Simulation summary

cubic AlZnTi6 in Fm-3m / DFT-r2SCAN / highest magnetic moment on any atom: 0.58 Bohr magnetons / saturation magnetization: 0.00 T / Fermi-level spin polarization magnitude: 0.00 % / energy change from FM to the most stable non-FM ordering: -12 meV per magnetic atom